Computed values

1. Sc4Pt2PdAg (space group R-3m), neutral Sc-on-Ag antisite, 32-atom cell: r2SCAN+D3(BJ)-ATM density of states within about 0.4 eV of the Fermi level 0.773 states/eV per atom